DFT results

KTlBa2F8 [P2/m]
functional: r2SCAN
hole mass (along c): 1.7 m_e

V3O7(OH) [P21/m]
functional: r2SCAN+rVV10
energy above hull: 27 meV/atom
cohesive energy: 5.63 eV/atom
density: 3.56 g/cm³

In3GeO6 [#36]
functional: r2SCAN
mean Bader basin volume (In): 13.5 Å³
mean Bader basin volume (Ge): 8.3 Å³
mean Bader basin volume (O): 13.5 Å³

MoRh2Pt6 [P42/mnm]
functional: r2SCAN
plasma frequency: 4.59 eV
rms Fermi velocity: 3.43 ×10⁵ m/s
resistivity times mean free path: 9.21 ×10⁻¹⁶ Ω m²
lowest plasma frequency: 4.34 eV
highest plasma frequency: 4.72 eV
resistivity times mean free path along best axis: 8.75 ×10⁻¹⁶ Ω m²

CaAgPO4 [Cmcm]
functional: HSE06
theoretical band gap: 3.8 eV

Be2Zr3B4 [#12]
functional: r2SCAN
interband ε2 (3 eV): 12
interband ε2 (5 eV): 8.8

Y3Ca2S6 [#12]
functional: r2SCAN
absorption of a small sphere in water (400 to 700 nm): 1.2 μm²/μm³
absorption of a small sphere in water (700 to 1350 nm): 16 μm²/μm³

MgCoFe2Ti3P6O24 [#1]
functional: HSE06
theoretical least direct gap: 1.55 eV

Al3Au4Ca2Ge [#115]
functional: r2SCAN
elastic constant (C11): 126 GPa
elastic constant (C12): 48.7 GPa
elastic constant (C13): 78.8 GPa
elastic constant (C33): 127 GPa
elastic constant (C44): 26.2 GPa
elastic constant (C66): 23.8 GPa

TiBiCaO5 [#14]
functional: r2SCAN
quadrupole coupling size (Bi): 183 MHz
highest NQR line (Bi): 30.2 MHz
field gradient Vzz (Ti): 3.81 ×10²¹ V/m²
field gradient's asymmetry (Ti): 0.52
quadrupole coupling size (Ti): 22.7 MHz
highest NQR line (Ti): 4.74 MHz

In5AgSc2 [#55]
functional: r2SCAN
volume: 22 Å³ per atom

GaPTeSe3 [#1]
functional: r2SCAN+rVV10
electrons per atom (filled shells, Te 5p): 4.1
band centre from the valence band top (filled shells, Te 5p): -2.09 eV
electrons per atom (filled shells, Se 4p): 4.3
band centre from the valence band top (filled shells, Se 4p): -2.72 eV

C4H6FKN2O6S [#2]
functional: r2SCAN
r2SCAN gap without the coupling: 4.58 eV

PuSrLiBr6 [#163]
functional: r2SCAN+U
electrons per atom (filled shells, Pu 6d): 1.8
electrons per atom (filled shells, Pu 5f): 5.2
band centre from the valence band top (filled shells, Pu 5f): -0.56 eV
electrons per atom (filled shells, Br 4p): 5.5
band centre from the valence band top (filled shells, Br 4p): -1.99 eV

Ir2AlSr6O12 [#12]
functional: r2SCAN
theoretical whole band gap of the insulating spin: 2.25 eV

SnGaRaH [#156]
functional: r2SCAN+rVV10 shifted to the HSE06 gap
refractive index at 589 nm (across c): 4.85
refractive index at 589 nm (along c): 4.08